First-principles data

transition-state theory on optB88-vdW//r2SCAN+rVV10 run on pristine (100) surface of TiN, reaction Mo(CO)6 → Mo(CO)5* + CO* at a full inhibitor layer of acetylacetone (enol) (bound by Hacac → C5H7O2* + ½ H2; 3.4 per nm²), less one molecule per cell,, surface cell area 1.78 nm², p = 10 Pa (remark: not checked against measurements; the top may be a constrained point on the way into the layer; with estimated vibrations) finished: Arrhenius activation energy referenced to the adsorbed state at 250 °C = 0.47 eV, log10 k_fwd (k_fwd in s⁻¹, adsorbed reactant) at 250 °C = 6.1, log10 of the back-reaction rate constant in s⁻¹ at 250 °C = 11.7, log10 of the gross forward rate per site in s⁻¹ at 250 °C, not corrected for the reverse reaction = -2.2
transition-state theory on ωB97M-V//r2SCAN+rVV10 run on amorphous SiO₂ with 4.1 OH per 100 Å² of surface, reaction O-H* + Hf(NMe2)4 → O-Hf(NMe2)3* + HNMe2 (Hf(NMe2)4 = tetrakis(dimethylamido)hafnium) at a full inhibitor layer of octylphosphonic acid (bound by OctPO3H2 + OH* → PC8H18O3* + H2O; 4.1 per nm²), less one molecule per cell,, surface cell area 1.45 nm², p = 10 Pa (remark: not checked against measurements; an unconfirmed saddle; one patch of a glass that a learned potential made; the reference layer relaxed to a lower form; the separated products may be too high; the slab has a lower form; with estimated vibrations) finished: log10 of the net rate per site in s⁻¹ at 150 °C, for this reaction in the absence of competing ones = -4.2, log10 of the net rate per site in s⁻¹ at 250 °C, for this reaction in the absence of competing ones = -4.0, log10 of the net rate per site in s⁻¹ at 350 °C, for this reaction in the absence of competing ones = -3.8
rev-vdW-DF2//r2SCAN+rVV10 run on Si₀.₅Ge₀.₅(100)(2×1) at 1 ML H coverage (one H on each dimer atom), reaction Si-H* + MoO2Cl2 → Si-Cl* + MoHO2Cl, A = 1.22 nm² per cell (remark: not checked against measurements; one random arrangement of the alloy) finished: reaction energy from the separated reactants to the adsorbed products = 0.10 eV, reaction energy between isolated reactants and isolated products = 0.48 eV, energy required to desorb the gaseous product = 0.39 eV
transition-state theory on optB88-vdW//r2SCAN+rVV10 run on bare (0001) face of ruthenium, reaction Hf(NMe2)4 → C8H23HfN4* + H* (by C-H scission; Hf(NMe2)4 = tetrakis(dimethylamido)hafnium) at a full inhibitor layer of benzenethiol (bound by PhSH → C6H5S* + ½ H2; 1.9 per nm²), less one molecule per cell,, surface cell area 1.57 nm², p = 10 Pa (remark: not checked against measurements; assumes that the H is carried off; with estimated vibrations) finished: log10 of the net rate per site in s⁻¹ at 150 °C, for this reaction in the absence of competing ones = 4.1, log10 of the net rate per site in s⁻¹ at 250 °C, for this reaction in the absence of competing ones = 4.1, log10 of the net rate per site in s⁻¹ at 350 °C, for this reaction in the absence of competing ones = 4.0
rev-vdW-DF2//r2SCAN+rVV10 run on amorphous Al₂O₃ with 7.2 OH per 100 Å² of surface, reaction O-H* + MoO2Cl2 → O-MoO2Cl* + HCl at a full inhibitor layer of octylphosphonic acid (bound by OctPO3H2 → OctPO3H2*; 4.5 per nm²), A = 1.11 nm² per cell (remark: not checked against measurements; an unconfirmed saddle; one patch of a glass that a learned potential made; the reference layer relaxed to a lower form; the slab has a lower form) finished: transition-state energy relative to the separated reactants = 1.97 eV, activation barrier from the adsorbed state = 2.30 eV
r2SCAN+rVV10 run on bare W(110), tetrakis(dimethylamido)hafnium adsorbed on a full inhibitor layer of FC6H4NH2 (bound by FC6H4NH2 → C6H5NF* + ½ H2; 2.7 per nm²), 1.48 nm² cell (remark: not checked against measurements) finished: adsorption energy of the intact molecule, negative when bound = -1.02 eV
transition-state theory on rev-vdW-DF2//r2SCAN+rVV10 run on bare (111) face of platinum, reaction [C4H9O3P]H* + MoO2Cl2 → [C4H9O3P]MoO2Cl* + HCl at a full inhibitor layer of butylphosphonic acid (bound by BuPO3H2 → PC4H10O3* + ½ H2; 4.8 per nm²), surface cell area 1.67 nm², p = 10 Pa (remark: not checked against measurements; a chelated product may be lower; with estimated vibrations) finished: log10 of the back-reaction rate constant in s⁻¹ at 400 °C = 12.4
r2SCAN+rVV10 run on distorted bare cubic TaN(100) surface, Mo(C6H6)2 adsorbed, A = 1.54 nm² per cell (remark: not checked against measurements; a lower, reacted state exists; a structure isn't fully relaxed; the ideal slab's distortion is peculiar to this cell) finished: adsorption energy of the intact molecule, negative when bound = -1.14 eV
r2SCAN+rVV10 run on bare Mo(110), reaction ZnEt2 → C4H9Zn* + H* (by C-H scission; ZnEt2 = diethylzinc) at a full inhibitor layer of butanethiol (bound by BuSH → C4H9S* + ½ H2; 5.9 per nm²), 1.54 nm² cell (remark: not checked against measurements; the inhibitors move aside, over an unknown barrier; the top may be a constrained point on the way into the layer) finished: transition-state energy relative to the separated reactants = 1.63 eV, change in transition-state energy due to the inhibitor (inhibited − uninhibited, most favorable site on each) = 3.35 eV
rev-vdW-DF2//r2SCAN+rVV10 run on amorphous WO3 with 4.1 OH per nm² (a model of tungsten's native oxide), carrying the product of O-H* + Ru(EtCp)(dmpd) → O-Ru(EtCp)* + Hdmpd, reaction Ru(EtCp)* + H2 → RuH(EtCp)* + H* (with that H on an atom that held the fragment), A = 1.46 nm² per cell (remark: not checked against measurements; one patch of a glass that a learned potential made; the adsorbed and transition states count from slightly different forms of the surface; the precursor's own reaction is doubtful; the reference surface relaxed to a lower form) finished: activation barrier from the adsorbed state = 1.22 eV
transition-state theory on HSE06-D3(BJ)//r2SCAN+rVV10 run on a-Si₂N₂O with NH₂, OH and NH surface densities of 1.7, 3.4 and 3.4 nm⁻², reaction N-H* + RuCp2 → N-Ru(C5H5)* + CpH (RuCp2 = bis(cyclopentadienyl)ruthenium), surface cell area 1.18 nm², p = 10 Pa (remark: r2SCAN+rVV10 missed its lab check on sticking probabilities; its edge-sharing tetrahedra may be unusually reactive; one patch of a glass that a learned potential made; the slab has a lower form; with estimated vibrations) finished: log10 k_fwd (k_fwd in s⁻¹, adsorbed reactant) at 250 °C = -10.9
transition-state theory on r2SCAN+rVV10 (no better than guessing on published processes) run on Mo(110) (clean) vs. a-HfO₂ (6.7 OH nm⁻²), initial uptake of bis(ethylbenzene)molybdenum with no inhibitor, under 10 Pa of precursor (remark: this method missed its lab check on sticking probabilities; first steps on ideal surfaces, not a film's selectivity; one patch of a glass that a learned potential made; the limits are for a further step that takes 1 s or no time; this approach missed its lab check on selectivity; uptake on HfO2 may be too low; uptake on Mo(110) may be too high) finished: lower bound on the orders of magnitude by which uptake is faster on Mo(110) than on HfO₂ at 150 °C = 0.0, lower bound on the orders of magnitude by which uptake is faster on Mo(110) than on HfO₂ at 250 °C = 8.1, lower bound on the orders of magnitude by which uptake is faster on Mo(110) than on HfO₂ at 350 °C = 7.7, upper limit of log10(R_Mo(110)/R_HfO₂) for uptake at 150 °C = 9.5, upper limit of log10(R_Mo(110)/R_HfO₂) for uptake at 250 °C = 11.4, upper limit of log10(R_Mo(110)/R_HfO₂) for uptake at 350 °C = 12.3
optB88-vdW//r2SCAN+rVV10 run on amorphous Si3N4 with 4.3 NH2 and 4.3 NH per nm², reaction N-H* + MoCp2H2 → N-MoH(C5H5)2* + H2 (MoCp2H2 = bis(cyclopentadienyl)dihydridomolybdenum) at a full inhibitor layer of acetic acid (bound by AcOH + NH2* → C2H3O2* + NH3; 4.3 per nm²), less one molecule per cell,, 1.16 nm² cell (remark: not checked against measurements; a structure isn't fully relaxed; from a constrained structure, not a true saddle; its edge-sharing tetrahedra may be unusually reactive; one patch of a glass that a learned potential made; the slab has a lower form) finished: transition-state energy relative to the separated reactants = 2.26 eV, activation barrier from the adsorbed state = 3.30 eV, change in transition-state energy due to the inhibitor (inhibited − uninhibited, most favorable site on each) = 0.68 eV
ωB97M-V//r2SCAN+rVV10 run on amorphous HfO₂ with 6.7 OH per 100 Å² of surface, reaction O-H* + Hf(OiPr)4 → O-Hf(OiPr)3* + iPrOH (Hf(OiPr)4 = tetraisopropoxohafnium) at a full inhibitor layer of bis(dimethylamino)dimethylsilane (bound by SiMe2(NMe2)2 + H* → SiC4H12N* + C2H7N; 1.7 per nm²), less one molecule per cell,, A = 1.19 nm² per cell (remark: not checked against measurements; one patch of a glass that a learned potential made) finished: transition-state energy relative to the separated reactants = -1.54 eV, change in transition-state energy due to the inhibitor (inhibited − uninhibited, most favorable site on each) = 1.20 eV, reaction energy from the separated reactants to the adsorbed products = -2.34 eV, reaction energy between isolated reactants and isolated products = -1.44 eV
rev-vdW-DF2//r2SCAN+rVV10 run on bare (0001) face of cobalt, reaction CoCp2 → Co(C5H5)* + C5H5* (CoCp2 = bis(cyclopentadienyl)cobalt) at a full inhibitor layer of butanethiol (bound by BuSH → C4H9S* + ½ H2; 6.1 per nm²), less one molecule per cell,, A = 1.47 nm² per cell (remark: not checked against measurements; a surface atom is drawn up, over an unknown barrier; from a constrained structure, not a true saddle; its electronic state is in doubt; the inhibitors move aside, over an unknown barrier) finished: activation barrier from the adsorbed state = 4.58 eV
transition-state theory on optB88-vdW//r2SCAN+rVV10 (no better than guessing on published processes) run on Ru(0001) (clean) vs. a-HfO₂ (6.7 OH nm⁻²), initial uptake of tetrakis(ethylmethylamido)hafnium with no inhibitor, under 10 Pa of precursor (remark: r2SCAN+rVV10 missed its lab check on sticking probabilities; first steps on ideal surfaces, not a film's selectivity; one patch of a glass that a learned potential made; this approach missed its lab check on selectivity; uptake on HfO2 may be too high; uptake on Ru(0001) may be too high) finished: log10(R_Ru(0001)/R_HfO₂) for uptake at 150 °C = 0.0, log10(R_Ru(0001)/R_HfO₂) for uptake at 250 °C = 0.0, log10(R_Ru(0001)/R_HfO₂) for uptake at 350 °C = 0.0
RPBE//r2SCAN+rVV10 run on disordered RuO₂/Ru(0001) with 3.8 OH nm⁻², a stand-in for ruthenium's native oxide, reaction O-H* + Mo(NMe2)4 → O-Mo(NMe2)3* + HNMe2 (Mo(NMe2)4 = tetrakis(dimethylamido)molybdenum), A = 1.57 nm² per cell (remark: r2SCAN+rVV10 missed its lab check on barriers; a lower path may exist; its electronic state is in doubt; one patch of a glass that a learned potential made) finished: transition-state energy relative to the separated reactants = -0.52 eV
transition-state theory on rev-vdW-DF2//r2SCAN+rVV10 run on bare Cu(111), tetrakis(dimethylamido)hafnium adsorbed on a full inhibitor layer of 1,3-diisopropylimidazol-2-ylidene (bound by IiPr → IiPr*; 1.3 per nm²), 1.48 nm² cell (remark: not checked against measurements; with estimated vibrations) finished: log10 k_des (k_des in s⁻¹) for desorption of the intact molecule at 150 °C = 11.8
transition-state theory on optB88-vdW//r2SCAN+rVV10 (no better than guessing on published processes) run on bare Ru(0001) versus 4H-SiC(0001), with one OH on each top Si atom, initial uptake of tricarbonyl(2,3-dimethylbutadiene)ruthenium with no inhibitor, under 10 Pa of precursor (remark: r2SCAN+rVV10 missed its lab check on sticking probabilities; first steps on ideal surfaces, not a film's selectivity; this approach missed its lab check on selectivity; uptake on Ru(0001) may be too high; uptake on hydroxylated SiC is rough) finished: lg of the uptake rate on Ru(0001) relative to that on hydroxylated SiC, at 150 °C = 22.5, lg of the uptake rate on Ru(0001) relative to that on hydroxylated SiC, at 250 °C = 19.6, lg of the uptake rate on Ru(0001) relative to that on hydroxylated SiC, at 350 °C = 17.5
HSE06-D3(BJ)//r2SCAN+rVV10 run on hydroxylated (0001) face of hexagonal La₂O₃ at an areal OH density of 10.0 nm⁻², tetrakis(dimethylamido)hafnium adsorbed on a full inhibitor layer of butanethiol (bound by BuSH + OH* → C4H9S* + H2O; 5.8 per nm²), less one molecule per cell,, A = 1.20 nm² per cell (remark: not checked against measurements; the slab has a lower form; the surface has many forms, and lower ones may exist) finished: adsorption energy of the intact molecule, negative when bound = -0.74 eV
transition-state theory on rev-vdW-DF2//r2SCAN+rVV10 run on NH₂/H-terminated Si(100)-(2×1) (one of each per dimer, all NH₂ on the same side of the dimer row), reaction N-H* + MoO2Cl2 → N-MoOCl2(OH)* at a full inhibitor layer of butanethiol (bound by BuSH + NH2* → C4H9S* + NH3; 3.4 per nm²), less one molecule per cell,, surface cell area 1.18 nm², p = 10 Pa (remark: not checked against measurements; the product can fall back, so it assumes a further step that takes 1 s; with estimated vibrations) finished: log10 of the net rate per site in s⁻¹ at 250 °C, for this reaction in the absence of competing ones = -10.9, log10 of the net rate per site in s⁻¹ at 400 °C, for this reaction in the absence of competing ones = -11.7, log10 of the net rate per site in s⁻¹ at 550 °C, for this reaction in the absence of competing ones = -12.2
HSE06-D3(BJ)//r2SCAN+rVV10 run on amorphous MoO3 with 4.1 OH per nm² (a model of molybdenum's native oxide), carrying the product of Mo(MeCp)(CO)2(NO) → Mo(MeCp)(CO)(NO)* + CO, reaction Mo(MeCp)(CO)(NO)* + H2 → MoH(MeCp)(CO)(NO)* + H* (with that H on an atom that held the fragment, with further changes of bonds), A = 1.46 nm² per cell (remark: not checked against measurements; its electronic state is in doubt; one patch of a glass that a learned potential made; other bonds change too; the precursor's own reaction is doubtful) finished: reaction energy from the separated reactants to the adsorbed products = -0.87 eV
transition-state theory on r2SCAN+rVV10 run on wurtzite CoO(0001) with 5.7 bridging OH per nm² (a model of cobalt's native oxide), reaction O-[C6H11]* + MoO2Cl2 → O-MoOCl2(O[C6H11])* at a full inhibitor layer of 3-hexyne (bound by hexyne + H* → C6H11*; 2.8 per nm²), less one molecule per cell,, 1.40 nm² cell, gas at 10 Pa (remark: not checked against measurements; an unconfirmed saddle; its electronic state is in doubt; with estimated vibrations) finished: log10(A / s⁻¹) for the reaction from the adsorbed state at 400 °C = 13.2, log10 k_fwd (k_fwd in s⁻¹, adsorbed reactant) at 400 °C = -1.6
r2SCAN+rVV10 run on hydroxylated monoclinic ZrO2(-111), with 4.5 bridging OH per nm², MoCl5 adsorbed on a full inhibitor layer of ethanol (bound by EtOH + OH* → C2H5O* + H2O; 4.5 per nm²), 1.33 nm² cell finished: closest Cl···H contact, Cl of the molecule to H of an inhibitor = 2.60 Å, height of the precursor Mo atom above the topmost heavy atom of the undisturbed layer = 1.6 Å, net molecular charge in the adsorbed state (Bader partitioning) = -0.07 e